Relaxed structures from a DFT study of B on Al's site next to interstitial N in AlN (P63mc)

They can include metastable forms, forms that only their symmetry keeps from distorting, and reference structures, such as a clean host or a free molecule. Many lattices were held, and may come from another functional. Learned potentials proposed many of the starting structures, and made any amorphous part.

A supercell with the defect (35 Al, 1 B and 37 N atoms, charge +3), relaxed in r2SCAN:
73
Lattice="-7.7678 -2.6908 -4.9789 7.7678 2.6908 -4.9789 4.6607 -8.0725 4.9789" pbc="T T T"
N 1.535 -0.892 -8.065
N -1.553 -0.909 -8.05
Al -0.021 -1.793 -7.466
Al 2.967 -1.837 -7.387
N -1.553 -4.482 -5.592
N 1.584 -4.502 -5.606
N 4.673 -4.452 -5.608
N -0.023 -1.821 -5.564
N -3.113 -1.81 -5.533
N 3.024 -1.793 -5.529
N 4.624 0.965 -5.529
Al 0.034 -3.618 -5.081
Al 1.584 -6.295 -5.008
Al 4.664 -6.281 -4.993
Al -3.086 -3.598 -5.032
Al 3.104 -3.59 -4.971
Al -1.562 -0.902 -4.975
Al 1.483 -0.889 -4.953
Al 6.212 1.808 -4.96
Al 4.418 -0.757 -4.882
N -1.382 -6.181 -3.154
N -4.634 -6.254 -3.087
N 1.609 -6.315 -3.104
N 4.676 -6.263 -3.094
N 7.756 -6.272 -3.091
N 0.005 -3.788 -3.149
N 3.117 -3.587 -3.076
N 6.219 -3.554 -3.126
N -1.556 -0.924 -3.074
N 1.517 -0.935 -3.058
N 4.635 -0.889 -3.054
N 7.762 -0.916 -3.11
B -1.024 -4.791 -2.93
N -3.086 -3.598 -2.814
Al 0.098 -7.215 -2.502
Al 3.15 -7.19 -2.492
Al 6.205 -7.166 -2.483
Al -3.075 -7.141 -2.52
Al 1.639 -4.558 -2.504
Al 4.668 -4.485 -2.499
Al 7.787 -4.467 -2.52
Al -0.028 -1.843 -2.504
Al 3.083 -1.805 -2.464
Al 6.197 -1.78 -2.509
Al 9.35 -1.826 -2.513
Al 4.66 0.91 -2.466
Al -3.134 -1.643 -2.406
N -2.086 -4.179 -2.108
N -1.909 -4.288 -0.829
N -1.556 -9.866 -0.593
N 0.007 -7.161 -0.614
N 3.12 -7.187 -0.592
N 6.208 -7.179 -0.584
N 1.557 -4.494 -0.611
N 4.679 -4.475 -0.593
N 7.785 -4.473 -0.633
N 10.901 -4.492 -0.611
N -0.02 -1.82 -0.614
N 3.115 -1.785 -0.552
Al 6.247 -3.592 -0.103
Al -0.008 -8.983 -0.004
Al -1.55 -6.397 0.005
Al 1.58 -6.294 -0.006
Al 4.664 -6.276 -0.007
Al 7.724 -6.234 0.013
Al 3.132 -3.583 -0.004
Al 0.122 -3.527 0.021
Al 1.548 -0.882 -0.007
N 1.58 -6.292 1.876
N 7.76 -6.289 1.909
N 4.69 -6.239 1.89
Al 3.144 -7.166 2.476
Al 6.205 -7.187 2.494

A supercell with the defect (35 Al, 1 B and 37 N atoms, charge +3), relaxed in HSE06:
73
Lattice="-7.7678 -2.6908 -4.9789 7.7678 2.6908 -4.9789 4.6607 -8.0725 4.9789" pbc="T T T"
N 1.533 -0.892 -8.066
N -1.552 -0.91 -8.05
Al -0.022 -1.791 -7.463
Al 2.965 -1.836 -7.39
N -1.553 -4.481 -5.591
N 1.585 -4.503 -5.603
N 4.674 -4.452 -5.606
N -0.025 -1.823 -5.561
N -3.112 -1.811 -5.534
N 3.018 -1.795 -5.53
N 4.623 0.969 -5.53
Al 0.035 -3.62 -5.078
Al 1.585 -6.296 -5.007
Al 4.663 -6.283 -4.993
Al -3.087 -3.598 -5.031
Al 3.104 -3.589 -4.97
Al -1.562 -0.903 -4.975
Al 1.48 -0.89 -4.952
Al 6.211 1.808 -4.96
Al 4.406 -0.751 -4.885
N -4.634 -6.255 -3.085
N 1.61 -6.316 -3.103
N 4.676 -6.263 -3.094
N 7.755 -6.27 -3.092
N -1.381 -6.177 -3.149
N 0.001 -3.791 -3.145
N 3.118 -3.587 -3.075
N 6.221 -3.554 -3.123
N -1.555 -0.924 -3.073
N 1.517 -0.936 -3.057
N 4.636 -0.889 -3.059
N 7.766 -0.917 -3.106
B -1.029 -4.788 -2.929
N -3.093 -3.595 -2.824
Al 0.098 -7.215 -2.504
Al 3.151 -7.191 -2.492
Al 6.205 -7.166 -2.483
Al -3.073 -7.14 -2.52
Al 1.639 -4.558 -2.506
Al 4.668 -4.486 -2.497
Al 7.789 -4.468 -2.517
Al -0.029 -1.845 -2.504
Al 3.083 -1.806 -2.464
Al 6.197 -1.78 -2.51
Al 9.354 -1.828 -2.508
Al 4.66 0.909 -2.467
Al -3.135 -1.642 -2.408
N -2.103 -4.171 -2.118
N -1.936 -4.275 -0.862
N -1.555 -9.864 -0.594
N 0.011 -7.164 -0.614
N 3.122 -7.188 -0.591
N 6.209 -7.18 -0.583
N 1.563 -4.495 -0.611
N 4.682 -4.475 -0.591
N 7.785 -4.471 -0.631
N 10.901 -4.493 -0.61
N -0.019 -1.821 -0.613
N 3.115 -1.785 -0.551
Al 6.25 -3.591 -0.101
Al -0.005 -8.986 -0.005
Al -1.546 -6.422 0.015
Al 1.583 -6.295 -0.005
Al 4.665 -6.277 -0.006
Al 7.723 -6.232 0.013
Al 3.138 -3.583 -0.003
Al 0.15 -3.516 0.033
Al 1.548 -0.879 -0.008
N 1.581 -6.292 1.877
N 7.76 -6.29 1.909
N 4.691 -6.238 1.89
Al 3.146 -7.167 2.477
Al 6.205 -7.187 2.493

A supercell with the defect (35 Al, 1 B and 37 N atoms, charge +3), relaxed in PBEsol:
73
Lattice="-7.7678 -2.6908 -4.9789 7.7678 2.6908 -4.9789 4.6607 -8.0725 4.9789" pbc="T T T"
N 1.532 -0.89 -8.067
N -1.554 -0.91 -8.049
Al -0.021 -1.796 -7.467
Al 2.964 -1.836 -7.388
N -1.553 -4.481 -5.582
N 1.588 -4.502 -5.607
N 4.674 -4.447 -5.61
N -0.023 -1.821 -5.563
N -3.115 -1.81 -5.527
N 3.025 -1.793 -5.529
N 4.627 0.966 -5.529
Al 0.038 -3.619 -5.081
Al 1.585 -6.296 -5.011
Al 4.666 -6.275 -4.996
Al -3.086 -3.598 -5.011
Al 3.106 -3.589 -4.972
Al -1.562 -0.902 -4.977
Al 1.484 -0.888 -4.952
Al 6.214 1.808 -4.961
Al 4.42 -0.757 -4.877
N -1.384 -6.184 -3.151
N -4.633 -6.254 -3.088
N 1.608 -6.315 -3.107
N 4.675 -6.26 -3.096
N 7.752 -6.271 -3.092
N 0.007 -3.786 -3.147
N 3.119 -3.583 -3.075
N 6.219 -3.549 -3.125
N -1.554 -0.926 -3.076
N 1.517 -0.937 -3.056
N 7.761 -0.919 -3.108
N 4.636 -0.889 -3.047
B -1.022 -4.792 -2.934
N -3.079 -3.601 -2.808
Al 0.098 -7.218 -2.502
Al 3.151 -7.19 -2.495
Al 6.202 -7.166 -2.484
Al -3.07 -7.138 -2.524
Al 1.642 -4.558 -2.505
Al 4.67 -4.483 -2.501
Al 7.785 -4.465 -2.524
Al -0.028 -1.851 -2.507
Al 3.085 -1.803 -2.458
Al 6.196 -1.778 -2.5
Al 9.351 -1.826 -2.517
Al 4.66 0.908 -2.46
Al -3.136 -1.639 -2.407
N -2.081 -4.181 -2.111
N -1.901 -4.291 -0.825
N -1.558 -9.867 -0.594
N 0.006 -7.159 -0.614
N 3.121 -7.187 -0.594
N 6.209 -7.18 -0.584
N 1.553 -4.495 -0.611
N 4.676 -4.475 -0.593
N 7.786 -4.473 -0.635
N 10.903 -4.492 -0.612
N -0.023 -1.824 -0.615
N 3.115 -1.784 -0.545
Al 6.246 -3.594 -0.103
Al -0.012 -8.98 -0.007
Al -1.549 -6.373 -0.002
Al 1.58 -6.295 -0.009
Al 4.663 -6.276 -0.009
Al 7.724 -6.234 0.013
Al 3.126 -3.583 -0.005
Al 0.101 -3.54 0.014
Al 1.543 -0.885 -0.009
N 1.581 -6.294 1.875
N 7.76 -6.294 1.91
N 4.691 -6.238 1.888
Al 3.147 -7.167 2.474
Al 6.203 -7.19 2.493

A supercell with the defect (35 Al, 1 B and 37 N atoms, charge +3), relaxed in RPBE:
73
Lattice="-7.7678 -2.6908 -4.9789 7.7678 2.6908 -4.9789 4.6607 -8.0725 4.9789" pbc="T T T"
N 1.532 -0.89 -8.067
N -1.554 -0.911 -8.049
Al -0.021 -1.796 -7.468
Al 2.963 -1.837 -7.388
N -1.554 -4.48 -5.582
N 1.588 -4.502 -5.608
N 4.675 -4.447 -5.61
N -0.023 -1.821 -5.563
N -3.116 -1.81 -5.526
N 3.025 -1.793 -5.528
N 4.626 0.966 -5.528
Al 0.038 -3.619 -5.083
Al 1.585 -6.296 -5.012
Al 4.666 -6.275 -4.996
Al -3.087 -3.597 -5.011
Al 3.106 -3.589 -4.972
Al -1.562 -0.902 -4.977
Al 1.483 -0.888 -4.952
Al 6.214 1.809 -4.961
Al 4.42 -0.757 -4.875
N -1.384 -6.188 -3.153
N -4.632 -6.254 -3.088
N 1.609 -6.316 -3.108
N 4.676 -6.26 -3.096
N 7.751 -6.271 -3.093
N 0.01 -3.784 -3.149
N 3.119 -3.583 -3.075
N 6.219 -3.548 -3.125
N -1.554 -0.927 -3.076
N 1.517 -0.937 -3.055
N 7.76 -0.919 -3.109
N 4.636 -0.889 -3.046
B -1.019 -4.794 -2.935
N -3.083 -3.599 -2.813
Al 0.099 -7.218 -2.502
Al 3.152 -7.191 -2.495
Al 6.202 -7.166 -2.485
Al -3.07 -7.139 -2.525
Al 1.643 -4.559 -2.505
Al 4.67 -4.482 -2.501
Al 7.784 -4.465 -2.525
Al -0.028 -1.851 -2.508
Al 3.084 -1.803 -2.457
Al 6.196 -1.778 -2.5
Al 9.351 -1.826 -2.518
Al 4.66 0.908 -2.46
Al -3.136 -1.637 -2.407
N -2.079 -4.182 -2.107
N -1.894 -4.294 -0.813
N -1.558 -9.867 -0.594
N 0.005 -7.158 -0.614
N 3.121 -7.187 -0.594
N 6.209 -7.18 -0.584
N 1.551 -4.495 -0.612
N 4.675 -4.475 -0.593
N 7.785 -4.473 -0.635
N 10.904 -4.492 -0.613
N -0.024 -1.825 -0.615
N 3.115 -1.784 -0.544
Al 6.245 -3.594 -0.105
Al -0.013 -8.979 -0.007
Al -1.549 -6.372 -0.002
Al 1.58 -6.295 -0.009
Al 4.663 -6.276 -0.01
Al 7.723 -6.234 0.013
Al 3.125 -3.584 -0.006
Al 0.098 -3.542 0.013
Al 1.542 -0.886 -0.01
N 1.581 -6.294 1.875
N 7.76 -6.294 1.911
N 4.691 -6.238 1.888
Al 3.147 -7.167 2.473
Al 6.203 -7.19 2.493
